Computed values

Calculations on amorphous Si87Al13 oxide with r2SCAN+rVV10 (remark: a learned potential made the glass; the cells have voids) yield a Cahill-Pohl minimum thermal conductivity at 300 K of 1.1 W/m·K, a κ_min (Cahill-Pohl, high-T limit) of 1.2 W/m·K, a longitudinal speed of sound of 6.00 km/s and a shear wave velocity of 3.65 km/s.